formula  space group  expt.  method  result
hollandite TiO2  I4/m  density 3.46 g/cm³ (hollandite TiO2(H)); TiO2 (rutile, P42/mnm): cohesive energy 6.6 eV per atom  DFT (r2SCAN)  density 3.45 g/cm³; energy above competing phases 65 meV/atom; cohesive energy 6.72 eV/atom
K3La(O2)3  P213  -  HSEsol  calculated least direct gap 5.27 eV; density 3.80 g/cm³
TmAgS2  P-42_1m, no. 113  -  DFT (r2SCAN)  volume 21.1 Å³/atom
OsIr2  Cmcm, no. 63  -  r2SCAN+rVV10  shear modulus 242 GPa; Young's modulus 607 GPa